Relaxed structures from a DFT study of an O vacancy near the interface of amorphous Al2O3 on ZnO(11-20)

They can include metastable forms and reference structures, such as a clean host or a free molecule. Learned potentials proposed many of the starting structures, and made any amorphous part.

A periodic cell (Al50O138Zn64, charge +2), relaxed in HSE06:
252
Lattice="11.2082 0 0 0 10.4233 0 0 0 24.4161" pbc="T T T"
Zn 7.579 2.711 0.292
O 3.977 7.197 0.511
O 9.662 1.805 0.624
O 7.593 4.638 0.642
Zn 3.871 5.199 0.631
O 7.585 10.087 0.62
Zn 9.569 10.256 0.619
Zn 1.924 2.686 0.85
O 1.905 4.676 0.775
O 9.484 7.286 0.826
Zn 2.024 7.946 0.78
O 2.024 9.853 0.765
O 3.825 2.116 0.858
Zn 9.341 5.272 0.939
Zn 7.664 7.983 0.866
Zn 3.763 0.11 0.962
O 6.75 2.124 2.192
Zn 6.683 5.221 2.228
Zn 1.065 0.004 2.337
Zn 6.74 0.173 2.333
Zn 10.385 2.565 2.304
O 4.769 4.684 2.289
Zn 4.857 7.836 2.281
O 4.897 9.828 2.344
O 10.411 9.805 2.335
O 1.066 1.994 2.397
Zn 4.911 2.722 2.423
O 10.437 4.561 2.363
O 1.145 7.226 2.416
O 6.705 7.221 2.353
Zn 10.497 7.85 2.426
Zn 1.06 5.276 2.493
O 9.491 1.989 3.94
Zn 7.637 2.655 3.872
O 7.609 4.627 3.903
O 3.924 7.234 3.905
O 7.633 9.816 3.898
Zn 3.919 0.012 3.973
Zn 9.498 0.012 3.959
O 3.923 1.996 3.95
Zn 2.047 2.602 4.004
O 2.046 4.583 4.011
Zn 9.48 5.202 4.003
Zn 3.898 5.257 3.961
O 9.508 7.181 3.978
Zn 7.641 7.828 3.973
Zn 2.064 7.866 4.026
O 2.046 9.837 3.967
Zn 6.718 0.003 5.535
O 6.717 1.984 5.503
Zn 6.705 5.213 5.541
O 1.103 1.975 5.606
Zn 4.853 2.614 5.577
Zn 10.443 2.595 5.557
O 4.832 4.593 5.562
O 10.445 4.572 5.59
Zn 1.102 5.203 5.634
O 1.116 7.183 5.609
O 6.71 7.19 5.576
Zn 4.85 7.816 5.558
Zn 10.452 7.805 5.589
O 4.854 9.793 5.566
O 10.444 9.785 5.56
Zn 1.098 10.421 5.585
Zn 7.655 2.578 7.129
O 7.645 4.555 7.147
O 7.649 9.77 7.141
O 9.52 1.95 7.176
O 3.914 1.964 7.178
Zn 2.046 2.587 7.22
O 2.041 4.564 7.241
Zn 3.904 5.197 7.191
Zn 9.515 5.174 7.225
O 3.917 7.175 7.175
O 9.517 7.153 7.19
Zn 2.05 7.798 7.228
Zn 7.654 7.791 7.189
O 2.04 9.777 7.191
Zn 3.905 10.407 7.169
Zn 9.513 10.394 7.186
Zn 6.712 10.378 8.749
O 6.733 1.935 8.763
Zn 4.873 2.579 8.775
Zn 10.457 2.557 8.786
O 10.449 4.531 8.845
O 4.835 4.557 8.818
Zn 6.707 5.17 8.753
O 6.709 7.146 8.807
Zn 4.849 7.792 8.791
Zn 10.481 7.77 8.778
O 10.45 9.747 8.799
O 4.839 9.771 8.786
Zn 1.092 10.4 8.793
O 1.127 1.959 8.861
Zn 1.107 5.157 8.869
O 1.137 7.138 8.855
Zn 7.695 2.573 10.34
O 7.661 9.668 10.333
Zn 3.842 10.408 10.347
O 9.534 1.844 10.394
O 3.951 1.969 10.401
O 7.648 4.541 10.35
Zn 3.915 5.176 10.425
O 9.562 7.119 10.375
O 3.948 7.154 10.431
Zn 7.679 7.688 10.405
Zn 2.075 7.762 10.448
O 1.997 9.731 10.396
Zn 9.523 10.283 10.441
Zn 2.087 2.584 10.455
O 2.036 4.571 10.52
Zn 9.529 5.125 10.497
Zn 10.594 2.318 11.941
Zn 6.705 10.257 11.893
O 6.736 1.833 11.97
Zn 4.849 2.531 12.047
O 4.82 9.785 11.951
O 1.289 1.816 12.139
O 10.515 4.262 12.052
O 4.889 4.567 12.12
Zn 6.854 5.153 12.057
Zn 10.416 7.627 12.073
Zn 4.876 7.791 12.058
O 10.385 9.672 12.145
Zn 1.103 10.26 12.082
Zn 1.099 5.114 12.208
O 1.146 7.18 12.208
O 6.749 7.173 12.181
O 9.077 6.297 12.93
O 7.931 4.015 13.176
O 2.49 9.482 13.265
O 9.276 1.493 13.428
O 3.725 1.643 13.429
Al 7.687 2.336 13.393
O 3.643 6.902 13.367
O 7.74 9.441 13.4
O 2.464 4.235 13.453
Al 3.969 5.19 13.533
Al 7.99 7.572 13.526
Al 4.032 10.314 13.519
Al 9.602 4.724 13.569
Al 2.145 7.809 13.574
Al 2.152 2.432 13.701
Al 9.539 9.947 13.844
O 0.115 5.549 14.31
O 9.734 8.178 14.271
O 0.574 2.863 14.397
O 5.245 9.798 14.603
O 10.997 0.217 14.674
O 6.78 1.586 14.688
Al 10.376 1.946 14.817
O 5.065 4.866 14.916
Al 10.864 7.081 15.046
Al 6.91 10.124 14.965
O 9.498 3.677 15.079
O 7.308 7.062 15.071
O 1.137 8.083 15.075
Al 1.308 4.41 15.24
O 8.597 10.189 15.576
O 2.722 5.537 15.746
Al 0.913 9.783 15.706
O 2.289 0.34 15.787
O 2.545 3.023 15.756
Al 5.895 6.193 15.83
Al 6.032 1.765 16.217
Al 3.891 4.133 16.156
O 4.843 7.579 16.265
O 10.135 1.838 16.629
O 10.093 6.593 16.575
Al 8.332 6.772 16.558
Al 10.081 3.611 16.726
O 6.247 0.064 16.83
Al 3.016 1.503 16.832
O 4.6 2.522 16.758
O 0.392 4.466 16.818
O 7.195 5.366 16.785
Al 9.536 0.215 16.959
Al 3.412 6.66 17.011
O 11.014 9.654 17.247
O 7.201 2.32 17.429
O 4.564 5.25 17.458
Al 4.993 9.049 17.489
O 7.745 7.908 17.649
O 3.918 0.02 17.818
O 1.74 6.89 17.77
Al 7.393 4.026 17.854
Al 0.196 5.969 17.952
O 9.133 4.202 18.101
Al 6.928 0.809 18.414
O 8.562 0.045 18.519
O 2.192 1.662 18.483
O 4.001 7.821 18.468
Al 11.196 9.064 18.922
O 2.818 4.22 19.008
Al 4.552 4.533 19.09
O 10.615 7.381 19.096
Al 7.831 8.798 19.051
O 6.192 9.556 19.124
Al 2.88 0.178 19.203
Al 1.372 3.123 19.198
O 6.286 4.05 19.215
Al 2.456 7.669 19.195
O 0.32 4.754 19.298
O 1.707 9.261 19.323
O 10.938 2.373 19.453
Al 9.967 3.937 19.699
O 6.31 1.499 20.04
O 8.673 2.644 20.245
O 10.457 10.008 20.246
Al 9.892 1.31 20.357
O 2.196 6.641 20.513
O 8.199 7.943 20.525
Al 7.022 3.1 20.581
Al 5.653 10.378 20.624
Al 9.771 7.005 20.675
O 3.889 10.36 20.701
Al 2.478 4.833 20.795
O 4.312 4.789 20.829
O 9.456 5.242 20.832
O 1.787 3.112 20.963
O 11.081 7.723 21.741
O 6.953 4.4 21.79
O 6.657 9.693 21.876
Al 10.96 9.863 22.041
O 1.419 0.186 22.085
O 10.244 1.159 22.104
Al 7.147 7.84 22.146
Al 5.39 5.113 22.166
O 5.53 6.874 22.16
Al 1.648 7.128 22.173
Al 1.688 1.997 22.275
O 1.94 5.324 22.438
Al 3.148 10.135 22.413
Al 8.722 4.954 22.495
O 2.983 8.297 22.532
O 3.345 1.604 22.749
O 8.569 6.82 22.683
O 8.856 3.297 23.027
Al 10.183 2.321 23.45
Al 4.628 7.948 23.425
O 4.695 4.192 23.52
O 10.183 9.224 23.491
O 6.167 1.595 23.622
O 0.724 2.817 23.551
O 10.346 5.341 23.562
Al 10.255 7.379 23.574
O 4.559 9.828 23.59
Al 4.604 2.421 23.7
Al 6.394 10.19 23.656
Al 0.889 5.116 23.799
O 6.452 8.273 23.819
O 0.89 7.027 23.905

A periodic cell (Al50O138Zn64, charge +2), relaxed in HSE06:
252
Lattice="11.2082 0 0 0 10.4233 0 0 0 24.4161" pbc="T T T"
Zn 7.579 2.715 0.283
O 3.972 7.198 0.504
O 9.668 1.814 0.618
O 7.598 4.637 0.641
Zn 3.868 5.201 0.62
O 7.583 10.089 0.622
Zn 9.566 10.265 0.623
O 3.824 2.117 0.848
Zn 1.922 2.688 0.834
O 1.902 4.678 0.754
O 9.484 7.293 0.826
Zn 2.02 7.946 0.77
O 2.022 9.852 0.772
Zn 9.345 5.278 0.938
Zn 7.661 7.98 0.858
Zn 3.76 0.111 0.952
O 6.747 2.119 2.191
Zn 6.68 5.217 2.221
Zn 1.06 0.003 2.336
Zn 6.737 0.167 2.336
Zn 10.382 2.563 2.305
O 4.767 4.68 2.277
O 6.702 7.216 2.349
Zn 4.853 7.832 2.268
O 4.893 9.824 2.337
O 10.405 9.808 2.344
O 1.064 1.995 2.384
Zn 4.907 2.717 2.413
O 10.436 4.559 2.362
O 1.139 7.223 2.409
Zn 10.493 7.852 2.425
Zn 1.06 5.273 2.474
O 3.917 1.988 3.939
O 9.488 1.981 3.941
Zn 7.633 2.645 3.869
O 7.606 4.617 3.896
Zn 3.892 5.25 3.946
O 3.917 7.226 3.892
O 7.627 9.809 3.906
Zn 3.912 0.004 3.961
Zn 9.492 0.003 3.971
Zn 2.04 2.594 3.995
O 2.041 4.576 3.998
Zn 9.476 5.195 3.996
O 9.502 7.175 3.978
Zn 7.634 7.821 3.968
Zn 2.057 7.859 4.018
O 2.037 9.83 3.971
O 6.714 1.97 5.504
O 4.826 4.58 5.548
Zn 6.698 5.2 5.529
Zn 4.841 7.805 5.542
Zn 6.713 10.412 5.546
O 1.097 1.965 5.599
Zn 4.849 2.6 5.562
Zn 10.435 2.579 5.562
O 10.44 4.557 5.584
Zn 1.095 5.19 5.619
O 1.105 7.171 5.601
O 6.701 7.177 5.574
Zn 10.443 7.794 5.587
O 4.847 9.781 5.554
O 10.43 9.775 5.584
Zn 1.086 10.411 5.585
Zn 7.65 2.556 7.13
O 7.638 4.535 7.133
Zn 3.891 10.392 7.149
O 3.906 1.949 7.163
O 9.515 1.927 7.186
Zn 2.038 2.572 7.214
O 2.032 4.55 7.231
Zn 3.895 5.18 7.172
Zn 9.507 5.156 7.211
O 9.505 7.136 7.19
O 3.901 7.157 7.156
Zn 2.036 7.782 7.218
Zn 7.642 7.775 7.185
O 2.023 9.762 7.197
O 7.639 9.752 7.16
Zn 9.503 10.371 7.221
Zn 6.7 5.15 8.732
O 6.729 1.905 8.765
Zn 10.453 2.522 8.796
Zn 4.871 2.561 8.753
O 4.829 4.54 8.8
O 10.443 4.499 8.827
O 1.112 7.122 8.847
O 6.702 7.127 8.813
Zn 4.84 7.772 8.764
Zn 10.457 7.753 8.779
O 4.833 9.746 8.754
Zn 6.709 10.347 8.784
Zn 1.069 10.382 8.796
O 1.124 1.939 8.855
Zn 1.096 5.139 8.855
O 10.423 9.729 8.861
Zn 7.7 2.501 10.341
O 7.643 4.48 10.316
Zn 3.835 10.393 10.302
O 9.555 1.822 10.432
O 3.946 1.952 10.375
Zn 3.884 5.148 10.394
O 3.92 7.123 10.39
O 9.527 7.072 10.374
Zn 7.664 7.704 10.401
Zn 2.061 7.763 10.425
O 1.981 9.729 10.401
O 7.654 9.673 10.386
Zn 2.077 2.555 10.459
O 2.015 4.546 10.508
Zn 9.515 5.081 10.457
Zn 9.525 10.256 10.54
O 4.839 9.753 11.867
O 6.756 1.833 12.024
Zn 10.588 2.372 11.983
Zn 4.856 2.505 12.016
Zn 6.772 5.073 11.967
Zn 10.434 7.619 12.009
Zn 4.834 7.771 12.003
Zn 6.74 10.212 12.042
O 1.27 1.819 12.149
O 10.498 4.339 12.063
O 4.854 4.534 12.099
Zn 1.109 10.264 12.106
Zn 1.12 5.12 12.203
O 6.687 7.066 12.156
O 1.165 7.183 12.197
O 10.422 9.589 12.275
O 7.961 4.135 13.148
O 9.213 6.511 13.119
O 2.546 9.485 13.23
O 7.911 9.262 13.319
O 3.716 1.645 13.369
O 9.272 1.555 13.427
Al 7.722 2.444 13.392
O 3.658 6.881 13.355
Al 4.075 10.339 13.426
O 2.454 4.235 13.452
Al 3.965 5.163 13.534
Al 7.797 7.492 13.51
Al 2.183 7.822 13.547
Al 9.627 4.827 13.595
Al 2.164 2.428 13.72
Al 9.5 9.882 13.961
O 0.184 5.558 14.329
O 0.582 2.862 14.407
O 5.423 9.944 14.386
O 10.967 0.235 14.711
O 6.774 1.927 14.794
Al 10.363 1.975 14.824
O 5.025 4.792 14.923
O 9.696 8.232 14.925
O 9.521 3.743 15.063
O 7.366 6.869 15.137
Al 11.022 7.056 15.144
O 1.208 8.133 15.053
Al 6.766 0.118 15.242
Al 1.33 4.387 15.249
O 8.522 10.393 15.556
O 2.597 2.997 15.717
Al 0.92 9.83 15.73
O 2.327 0.35 15.795
O 2.713 5.553 15.773
Al 5.955 6.057 15.954
Al 6.283 2.925 16.123
Al 3.828 4.178 16.222
Al 8.713 7.417 16.232
O 4.918 7.55 16.25
O 6.905 4.588 16.539
O 10.134 1.92 16.639
Al 10.097 3.698 16.713
O 10.24 6.55 16.654
Al 3.152 1.495 16.821
O 4.687 2.665 16.815
O 0.464 4.425 16.858
O 6.254 10.27 16.89
Al 9.51 0.317 16.976
Al 3.438 6.717 17
O 10.984 9.713 17.254
O 7.287 2.277 17.488
O 4.602 5.34 17.471
Al 5.031 9.04 17.5
O 7.842 7.767 17.637
O 3.969 0.054 17.826
O 1.757 6.92 17.757
Al 7.522 3.95 18.032
Al 0.232 5.982 17.984
O 9.213 4.304 18.131
Al 6.835 0.773 18.318
O 2.232 1.679 18.447
O 3.989 7.863 18.436
O 8.521 0.015 18.485
O 2.846 4.231 18.94
Al 11.193 9.106 18.924
Al 7.826 8.764 19.003
Al 4.579 4.536 19.076
O 10.656 7.417 19.12
Al 2.904 0.205 19.193
Al 1.405 3.122 19.153
Al 2.452 7.711 19.18
O 6.184 9.474 19.163
O 6.315 4.068 19.277
O 0.39 4.785 19.35
O 1.71 9.305 19.3
O 10.956 2.399 19.461
Al 10.025 3.975 19.731
O 6.306 1.477 20.025
O 8.675 2.686 20.219
O 10.45 10.04 20.243
Al 9.89 1.339 20.353
O 2.212 6.681 20.498
O 8.198 7.94 20.505
Al 7.014 3.061 20.63
Al 5.67 10.355 20.62
Al 2.452 4.859 20.741
Al 9.777 7.032 20.669
O 3.898 10.358 20.699
O 4.294 4.808 20.806
O 9.478 5.265 20.849
O 1.832 3.11 20.921
O 11.079 7.751 21.747
O 6.943 4.391 21.814
O 6.672 9.698 21.89
Al 10.957 9.881 22.038
O 1.417 0.203 22.076
O 10.233 1.175 22.1
Al 5.375 5.121 22.147
O 5.527 6.883 22.15
Al 7.147 7.85 22.137
Al 1.701 2.015 22.248
Al 1.644 7.141 22.16
O 1.903 5.331 22.393
Al 3.149 10.145 22.401
Al 8.719 4.968 22.501
O 2.978 8.307 22.535
O 3.348 1.61 22.742
O 8.565 6.837 22.688
O 8.858 3.303 23.014
Al 10.187 2.333 23.444
Al 4.626 7.954 23.419
O 0.728 2.837 23.523
O 4.68 4.199 23.505
O 10.188 9.241 23.497
O 6.171 1.604 23.615
O 10.338 5.347 23.565
Al 10.256 7.394 23.573
O 4.558 9.836 23.587
Al 4.604 2.427 23.691
Al 6.394 10.192 23.657
Al 0.884 5.114 23.775
O 6.443 8.272 23.821
O 0.891 7.026 23.896

A periodic cell (Al50O138Zn64, charge +1, net moment 1 μB), relaxed in HSE06:
252
Lattice="11.2082 0 0 0 10.4233 0 0 0 24.4161" pbc="T T T"
Zn 7.551 2.687 0.26
O 3.932 7.156 0.514
O 9.663 1.753 0.567
Zn 3.831 5.154 0.618
O 7.566 10.037 0.609
Zn 9.556 10.211 0.589
O 1.863 4.621 0.736
O 7.571 4.594 0.695
O 3.784 2.077 0.84
Zn 1.865 2.623 0.783
O 9.478 7.278 0.822
Zn 1.986 7.912 0.769
Zn 7.641 7.923 0.841
O 1.997 9.814 0.798
Zn 3.738 0.07 0.937
Zn 9.32 5.252 0.928
O 6.721 2.08 2.199
Zn 6.648 5.19 2.249
Zn 6.725 0.128 2.318
Zn 10.347 2.525 2.256
O 4.734 4.646 2.282
Zn 4.832 7.802 2.26
O 4.873 9.795 2.334
O 10.382 9.778 2.337
Zn 1.035 10.402 2.347
O 1.038 1.97 2.376
Zn 4.88 2.68 2.396
O 10.409 4.524 2.363
O 1.121 7.183 2.423
O 6.684 7.191 2.361
Zn 10.477 7.821 2.423
Zn 1.036 5.229 2.46
O 3.902 1.967 3.944
O 9.477 1.963 3.925
Zn 7.616 2.621 3.863
O 7.588 4.594 3.92
O 3.908 7.206 3.904
O 7.612 9.79 3.909
Zn 2.022 2.573 3.978
O 2.021 4.555 3.998
Zn 3.874 5.228 3.952
Zn 9.462 5.17 3.993
O 9.489 7.153 3.988
Zn 2.044 7.835 4.018
Zn 7.621 7.802 3.973
O 2.024 9.808 3.979
Zn 3.901 10.404 3.959
Zn 9.478 10.407 3.962
O 6.709 1.959 5.516
Zn 10.427 2.565 5.545
Zn 6.689 5.189 5.549
Zn 4.835 7.794 5.548
O 1.092 1.954 5.6
Zn 4.842 2.587 5.56
O 10.43 4.545 5.589
O 4.815 4.569 5.558
Zn 1.087 5.177 5.621
O 1.099 7.159 5.616
O 6.698 7.168 5.595
Zn 10.435 7.781 5.593
O 4.839 9.771 5.56
O 10.422 9.764 5.58
Zn 1.08 10.398 5.593
Zn 6.707 10.4 5.551
Zn 7.653 2.552 7.138
O 3.91 1.946 7.173
O 9.521 1.924 7.186
Zn 2.039 2.567 7.213
O 2.031 4.546 7.234
O 7.637 4.532 7.152
Zn 9.509 5.15 7.221
Zn 3.895 5.175 7.188
O 9.507 7.132 7.208
O 3.905 7.154 7.174
Zn 2.036 7.777 7.23
Zn 7.643 7.771 7.207
O 7.639 9.749 7.167
O 2.025 9.758 7.203
Zn 3.895 10.387 7.164
Zn 9.506 10.366 7.223
O 6.742 1.909 8.78
Zn 10.465 2.522 8.798
Zn 4.882 2.562 8.762
O 4.836 4.543 8.814
O 10.45 4.501 8.837
Zn 6.709 5.154 8.758
O 6.715 7.133 8.848
Zn 4.849 7.774 8.781
Zn 10.461 7.75 8.802
O 4.842 9.749 8.769
Zn 6.72 10.348 8.8
Zn 1.084 10.381 8.813
O 1.138 1.94 8.861
Zn 1.106 5.138 8.868
O 1.121 7.123 8.865
O 10.435 9.728 8.855
O 7.655 4.486 10.336
Zn 3.863 10.394 10.34
O 9.577 1.832 10.435
O 3.971 1.956 10.389
Zn 7.718 2.506 10.361
Zn 3.905 5.153 10.424
O 3.94 7.131 10.412
O 9.538 7.072 10.402
Zn 7.677 7.712 10.45
Zn 2.074 7.767 10.446
O 2.008 9.733 10.409
O 7.67 9.68 10.393
Zn 2.1 2.557 10.47
O 2.034 4.55 10.512
Zn 9.532 5.079 10.481
Zn 9.545 10.263 10.544
O 4.883 9.764 11.902
O 6.786 1.845 12.044
Zn 10.617 2.38 11.997
Zn 4.884 2.515 12.034
Zn 6.802 5.09 12
Zn 10.439 7.617 12.049
Zn 4.864 7.783 12.025
O 10.518 4.35 12.078
O 4.885 4.544 12.119
Zn 6.782 10.225 12.074
Zn 1.139 10.274 12.131
O 1.302 1.826 12.151
Zn 1.146 5.119 12.224
O 6.71 7.074 12.227
O 1.184 7.188 12.216
O 10.458 9.596 12.238
O 7.99 4.147 13.165
O 9.216 6.504 13.166
O 2.601 9.484 13.218
O 7.98 9.259 13.29
O 9.301 1.561 13.414
O 3.747 1.657 13.378
Al 7.755 2.459 13.418
O 2.491 4.236 13.443
O 3.691 6.885 13.36
Al 4.117 10.355 13.472
Al 9.657 4.825 13.633
Al 3.996 5.171 13.564
Al 7.833 7.517 13.584
Al 2.224 7.83 13.553
Al 2.192 2.433 13.745
Al 9.55 9.913 13.938
O 0.208 5.558 14.336
O 0.593 2.877 14.391
O 5.486 9.996 14.426
O 11.055 0.242 14.629
O 6.787 1.988 14.816
Al 10.396 1.95 14.832
O 9.808 8.277 14.873
O 5.061 4.83 14.96
O 9.537 3.724 15.083
O 1.285 8.14 15.067
Al 11.091 7.066 15.152
Al 6.809 0.2 15.306
Al 1.328 4.382 15.265
O 7.431 7.031 15.296
O 8.574 0.024 15.524
O 2.387 0.387 15.723
O 2.602 3.02 15.71
Al 0.968 9.86 15.714
O 2.716 5.571 15.755
Al 5.99 6.121 16.044
Al 6.283 3.008 16.133
Al 3.824 4.21 16.239
O 4.915 7.601 16.245
Al 8.861 7.617 16.27
O 10.185 1.858 16.615
O 6.932 4.656 16.565
O 10.284 6.583 16.646
Al 10.099 3.622 16.745
Al 3.174 1.512 16.811
O 4.683 2.704 16.813
O 0.457 4.4 16.872
Al 3.434 6.751 16.991
O 6.338 10.32 16.959
Al 9.503 0.235 17.054
O 11.077 9.723 17.221
O 7.253 2.364 17.486
O 4.589 5.379 17.484
Al 5.044 9.083 17.509
O 8.601 8.633 17.63
O 3.977 0.067 17.799
O 1.766 6.88 17.759
Al 0.24 5.936 17.996
Al 7.533 4.009 18.069
O 9.244 4.325 18.141
Al 6.989 0.835 18.368
O 2.218 1.636 18.412
O 3.964 7.904 18.422
O 8.733 0.574 18.649
O 2.831 4.178 18.885
Al 7.521 8.155 18.904
Al 11.152 9.03 18.873
Al 1.379 3.06 19.124
Al 4.549 4.524 19.069
O 10.707 7.312 19.124
O 6.233 9.384 19.148
Al 2.889 0.162 19.16
Al 2.438 7.696 19.177
O 6.278 4.068 19.288
O 1.686 9.276 19.279
O 10.926 2.365 19.417
O 0.422 4.746 19.392
Al 10.028 3.929 19.759
O 6.319 1.438 20.046
Al 9.724 1.23 20.088
O 8.646 2.765 20.224
O 10.447 9.928 20.216
O 2.21 6.663 20.492
O 8.122 7.716 20.49
Al 6.989 3.059 20.629
Al 9.79 6.96 20.634
Al 5.693 10.287 20.585
Al 2.369 4.827 20.685
O 3.904 10.306 20.669
O 4.226 4.776 20.795
O 1.83 3.055 20.882
O 9.486 5.22 20.884
O 6.89 4.374 21.829
O 11.029 7.61 21.765
O 6.652 9.614 21.889
O 10.12 1.162 21.962
Al 10.891 9.933 21.977
O 1.382 0.176 22.052
Al 5.306 5.078 22.135
Al 1.6 7.097 22.146
Al 1.673 1.975 22.207
O 5.462 6.838 22.161
Al 7.098 7.765 22.153
O 1.835 5.282 22.358
Al 3.122 10.107 22.362
Al 8.679 4.938 22.503
O 2.93 8.274 22.537
O 3.317 1.566 22.725
O 8.493 6.782 22.766
O 8.79 3.279 23.049
Al 10.125 2.264 23.355
Al 4.574 7.916 23.421
O 10.178 9.218 23.442
O 0.677 2.757 23.48
O 4.634 4.152 23.504
Al 10.231 7.361 23.543
O 6.135 1.552 23.625
O 10.305 5.303 23.58
O 4.52 9.798 23.574
Al 6.364 10.137 23.646
Al 4.568 2.378 23.68
Al 0.847 5.089 23.764
O 6.383 8.222 23.841
O 0.872 6.983 23.906
